Computed values

According to r2SCAN meta-GGA, monoclinic Ba2SrMg2Sb4 (C2/m) has an average distance from the Sb site to its first coordination shell of 2.887 Å.
At the DFT (PBEsol) level, monoclinic CaSbN (P2_1/m) shows an average distance from the Sb site to its first coordination shell of 2.023 Å.
According to r2SCAN+D3(BJ), monoclinic SbAsTe3 (Cm) has an average distance from the Sb site to its first coordination shell of 2.991 Å.
At the r2SCAN meta-GGA level, InGaBSb3 (Cm) shows an average distance from the Sb site to its first coordination shell of 2.486 Å.